First-principles data

ordered InAs0.25P0.75 (Amm2) by AMSET without the carriers' screening of phonons (r2SCAN's bands fitted to HSE06's, with spin-orbit coupling) => AMSET thermopower at n = 10¹⁹ cm⁻³ and T = 900 K -142 μV/K, polar optical phonon scattering rate of electrons in the pure crystal at 900 K 34.3 per ps, polar optical phonon (POP) fraction of intrinsic electron scattering at 900 K 93 %, electrical conductivity at an electron concentration of 10¹⁹ cm⁻³ and 900 K (AMSET) 475 S/cm
zircon-type yttrium orthovanadate, temperature: 900, bands: hse06, carriers: electrons, doping: 19 by AMSET without the carriers' screening of phonons (r2SCAN's bands fitted to HSE06's, with spin-orbit coupling) => AMSET thermopower at n = 10¹⁹ cm⁻³ and T = 900 K -437 μV/K, AMSET power factor at 900 K and optimal electron doping 2.4 μW/(cm K²), (S²σ)_max along the best-performing axis (n-type, T = 900 K, AMSET) 2.8 μW/(cm K²), AMSET n-type PF_best/PF_worst at 900 K and the optimal doping for the best axis 1.3, ZT at optimal n-type doping (T = 900 K, assumed κL) 0.18